Computed values

reaction Ru(Me-amd)2(CO)2* → Ru(Me-amd)2(CO)* + CO* on Ru(10-15) precovered with 5.9 Al per nm², 1.69 nm² cell, Me-amd: N,N'-dimethylacetamidinate / optB88-vdW//rev-vdW-DF2 (remark: the same calculation in rev-vdW-DF2 missed its lab check on clean surfaces' barriers; only an estimate, as no saddle converged; it binds differently on the clean surface; further bonds break past the saddle) / ΔE$_a$,app (covered − clean), with gas-phase reference states: 1.20 eV
N$_2$H$_4$* → 2 NH$_2$* on Cp-precovered Rh(111) (1.9 Cp/nm²), surface cell area 1.57 nm² / rev-vdW-DF2 (remark: this method missed its lab check on clean surfaces' barriers; the clean surface's cell may differ in width) / ΔE$_a$,app (covered − clean), with gas-phase reference states: 0.38 eV
dissociation of adsorbed H$_2$O$_2$ into 2 adsorbed OH on Ir(111) at a Cl precoverage of 7.8 nm⁻², surface cell area 1.03 nm² / RPBE//rev-vdW-DF2 (remark: the saddle has no imaginary mode on a rigid slab; the layer rearranges into a higher form than its reference, and a lower one may exist; the search may have missed a lower arrangement of the layer; the saddle is mainly another motion than the bond's breaking) / ΔE$_a$,app (covered − clean), with gas-phase reference states: 0.44 eV